First-principles data

At the r2SCAN+rVV10 level, ZrTa2Se6 in C2/m shows a permittivity at 633 nm (ε1) of -0.47 and a permittivity at 633 nm (ε2) of 8.0.